Simulation summary

compound; symmetry; case; theory; calculated min. direct gap [eV]
LiC; Immm; (001) plane strained biaxially by -2.4%; HSE06@PBE; 4.325
WMoO6; P4mm; +1% biaxial strain in the (001) plane; DFT (PBE); 0.180